First-principles data

HISS gives an O vacancy near the interface of amorphous HfO2 on monolayer MoS2 (4.2 Å into the amorphous HfO2 from interface 1, at a site bonded to 3 Hf) (remark: one site in one model; shallow levels aren't counted; a lower structure may be missing) a charge state stable throughout the bandgap of single-layer MoS2 of 2 e.